Computed values

The (1 0 5) facet of Ba₃Gd₂O₇ (space group I4/mmm, tetragonal) (terminated by BaGd₂O₂ over Ba and, on the other side, terminated by Ba over 5 O) was studied in r2SCAN meta-GGA, where its mean specific surface energy equals 0.71 J m-2 and its average isotropic surface stress (positive = tensile) equals 0.2 N/m.
The (1 1 1) facet of Cu₂HgSiTe₂Se₂ (space group Fmm2, orthorhombic) (terminated by a half layer of Hg over Se and, on the other side, terminated by a half layer of Hg over Te) was studied in r2SCAN+rVV10, where its mean specific surface energy equals 0.47 J m-2 and its average isotropic surface stress (positive = tensile) equals -0.1 N/m.